Computed values

* W on an Al site at the Σ9 (221)[1-10] symmetric tilt grain boundary of CsCl-structured NiAl, Al substitutional site, 2.7 Å off the boundary plane, 1 solute/0.74 nm²: DFT (r2SCAN) (remark: not checked against measurements) ΔE_seg from a substitutional site in bulk NiAl (negative = attractive) -0.62 eV
* S-for-Al substitution at the NiAl(110)‖w-AlN(000-1) (N-terminated) coincidence interface, substituting for Al 2.1 Å from the interface plane, one solute atom per 0.93 nm², matched at 8:11 surface cells, rotated by 12.4°, AlN strained by 3.7% and -2.7%: DFT (r2SCAN) (remark: not checked against measurements; an idealized interface, with no sites tried inside the AlN; the solute relaxes over 1 Å off that site) ΔE_seg from a substitutional site in bulk NiAl (negative = attractive) -1.54 eV